{"compound": "CoNiSi4", "space_group": "R-3m", "system": "neutral Si-on-Ni antisite, 24-atom cell", "method": "LDA", "electronic density of states near the Fermi level (within about 0.4 eV) [states/eV per atom]": 0.278}
{"compound": "ordered NbAs₀.₂₅P₀.₇₅", "space_group": "Cc", "system": "Se replacing P (Se_P) (site 2 of 3), 1 in 12", "method": "PBE", "lattice constant a [Å]": 9.580, "unit-cell parameter b [Å]": 9.580, "lattice parameter c [Å]": 6.242, "average distance from the impurity site to the 6 nearest atoms [Å]": 2.620, "relative change in volume per atom [%]": 0.636}
{"compound": "rock-salt yttrium monoarsenide", "method": "r2SCAN", "lattice constant a [Å]": 5.825, "experiment": "a = 5.796 Å (NaCl structure)"}
{"compound": "indium monoarsenide", "space_group": "I-4m2", "system": "Si replacing As (Si_As), under -3% of biaxial strain in the (001) plane, 1 in 16", "method": "PBEsol", "lattice constant a [Å]": 4.175, "lattice parameter c [Å]": 6.276, "average distance from the impurity site to the 4 nearest atoms [Å]": 2.541, "relative change in volume per atom [%]": -0.227}
{"compound": "distrontium copper trioxide(100)", "space_group": "Immm", "system": "7.1 Å film", "method": "PBE", "surface energy σ [J m⁻²]": 1.17}
{"compound": "ordered Al₀.₇₅Ga₀.₂₅P(010)", "space_group": "Cm", "system": "3.9 Å film", "method": "PBE", "EA [eV]": 3.79}
{"compound": "cobalt monoaluminide", "space_group": "P2₁3", "system": "Si replacing Al (Si_Al), 6.25% Si", "method": "LDA", "electronic density of states near the Fermi level (within about 0.4 eV) [states/eV per atom]": 0.890}
{"compound": "RuFe₂Ni(110)", "space_group": "P4/mmm", "system": "4.2 Å film", "method": "PBE", "surface energy σ [J m⁻²]": 2.03}